DFT results

[r2SCAN+rVV10] hydrogenated amorphous silicon carbonitride (SiCN:H) with 21% H (modelled as Si46N32C26H28), reaction Si-N + H2O → Si-OH + H-N of one molecule with one Si-N bond, at one 1.84 Å bond picked for a low transition state, with the attacked Si bonded to 1 N and 3 C, and the leaving N to 3 Si at angles of 84° and 132° to the bond, in the product (remark: the glass is a bond-switching model): leaving-group distance d(Si–N_lg) at the attacked Si = 3.07 Å, Si(attacked)–O(molecule) distance = 1.65 Å, O–H distance (O from the molecule, H the transferred atom) = 2.09 Å, distance between the leaving N and the transferred H = 1.01 Å
[r2SCAN+rVV10] a-SiOCN containing 11 at.% H (Si40O40N18C10H14 cell), reaction Si-N + H2O → Si-OH + H-N of one molecule with one Si-N bond, at one 1.72 Å bond picked as typical, with the attacked Si bonded to 2 O and 2 N, and the leaving N to 3 Si at angles of 122° and 127° to the bond, with the molecule beside it, before it reacts (remark: the glass is a bond-switching model): leaving-group distance d(Si–N_lg) at the attacked Si = 1.73 Å, Si(attacked)–O(molecule) distance = 3.01 Å, O–H distance (O from the molecule, H the transferred atom) = 0.97 Å, distance between the leaving N and the transferred H = 3.45 Å
[r2SCAN+rVV10] hydrogenated amorphous SiCN with 39 atomic percent hydrogen (simulated as Si36N22C28H54), reaction Si-N + HBr → Si-Br + H-N of one molecule with one Si-N bond, at one 1.76 Å bond picked for a low transition state, with the attacked Si bonded to 1 H, 1 N and 2 C, and the leaving N to 3 Si at angles of 112° and 128° to the bond, in the product (remark: the glass is a bond-switching model): leaving-group distance d(Si–N_lg) at the attacked Si = 2.75 Å, Si(attacked)–Br(molecule) distance = 2.31 Å, Br–H distance (Br from the molecule, H the transferred atom) = 2.33 Å, distance between the leaving N and the transferred H = 1.02 Å
[r2SCAN+rVV10] Si52N56H16 model of Si-rich a-SiN:H with 13% hydrogen content, reaction Si-N + HF → Si-F + H-N of one molecule with one Si-N bond, at one 1.78 Å bond picked for a low transition state, with the attacked Si bonded to 3 N and 1 Si, and the leaving N to 3 Si at angles of 103° and 113° to the bond, in the product (remark: the glass is a bond-switching model; the attacked bond doesn't fully break): leaving-group distance d(Si–N_lg) at the attacked Si = 2.15 Å, Si(attacked)–F(molecule) distance = 1.65 Å, F–H distance (F from the molecule, H the transferred atom) = 2.09 Å, distance between the leaving N and the transferred H = 1.03 Å
[r2SCAN+rVV10] amorphous phase of Si2N2O, reaction Si-N + NH3 → Si-NH2 + H-N of one molecule with one Si-N bond, precursor complex for attack at the Si of one SiN4 unit, on a typical 1.75 Å bond whose leaving N is shared by 3 Si at 90° and 151° to it (remark: a learned potential made the glass; other bonds change too): leaving-group distance d(Si–N_lg) at the attacked Si = 1.76 Å, Si(attacked)–N(molecule) distance = 3.90 Å, N–H distance (N from the molecule, H the transferred atom) = 1.01 Å, distance between the leaving N and the transferred H = 3.70 Å
[r2SCAN+rVV10] amorphous phase of Si4O5N2, reaction Si-N + NH3 → Si-NH2 + H-N of one molecule with one Si-N bond, at one 1.84 Å bond picked for a low transition state and for a low product, with the attacked Si bonded to 3 O and 1 N, and the leaving N to 3 Si at angles of 110° and 142° to the bond, in the product (remark: a learned potential made the glass; the molecule falls apart with no barrier): leaving-group distance d(Si–N_lg) at the attacked Si = 3.58 Å, Si(attacked)–N(molecule) distance = 1.70 Å, N–H distance (N from the molecule, H the transferred atom) = 1.64 Å, distance between the leaving N and the transferred H = 1.05 Å
[r2SCAN+rVV10] amorphous phase of Hf2Si2O5N2, reaction Si-N + NH3 → Si-NH2 + H-N of one molecule with one Si-N bond, at one 1.78 Å bond picked for a low transition state and for a low product, with the attacked Si bonded to 3 O and 1 N, and the leaving N to 3 Si at angles of 116° and 120° to the bond, with the molecule beside it, before it reacts (remark: a learned potential made the glass): leaving-group distance d(Si–N_lg) at the attacked Si = 1.92 Å, Si(attacked)–N(molecule) distance = 1.87 Å, N–H distance (N from the molecule, H the transferred atom) = 1.03 Å, distance between the leaving N and the transferred H = 2.47 Å
[r2SCAN+rVV10] amorphous phase of Si3N4, reaction Si-N + NH3 → Si-NH2 + H-N of one molecule with one Si-N bond, precursor complex for attack at the Si of one SiN4 unit, on a typical 1.74 Å bond whose leaving N is shared by 3 Si at 118° and 124° to it (remark: a learned potential made the glass; other bonds change too): leaving-group distance d(Si–N_lg) at the attacked Si = 1.75 Å, Si(attacked)–N(molecule) distance = 4.92 Å, N–H distance (N from the molecule, H the transferred atom) = 1.06 Å, distance between the leaving N and the transferred H = 5.58 Å
[r2SCAN+rVV10] Si44N62H26 supercell representing amorphous SiN:H with 20 at% H, reaction Si-N + H2O → Si-OH + H-N of one molecule with one Si-N bond, precursor complex for attack at the Si of one SiN4 unit, on a typical 1.8 Å bond whose leaving N is shared by 3 Si at 113° and 140° to it (remark: the glass is a bond-switching model): leaving-group distance d(Si–N_lg) at the attacked Si = 1.80 Å, Si(attacked)–O(molecule) distance = 4.00 Å, O–H distance (O from the molecule, H the transferred atom) = 0.98 Å, distance between the leaving N and the transferred H = 5.50 Å
[r2SCAN+rVV10] a-SiBCN containing 8 at.% H (Si28B24N54C8H10 cell), reaction Si-N + H2 → Si-H + H-N of one molecule with one Si-N bond, at one 1.82 Å bond picked for a low transition state, with the attacked Si bonded to 4 N, and the leaving N to 1 B and 2 Si at angles of 78° and 136° to the bond, in the product (remark: the glass is a bond-switching model; other bonds change too; the molecule splits at another bond first): leaving-group distance d(Si–N_lg) at the attacked Si = 2.80 Å, distance between the attacked Si and the attacking H of the molecule = 1.48 Å, d(H_attacking–H_transferred) = 1.27 Å, distance between the leaving N and the transferred H = 1.06 Å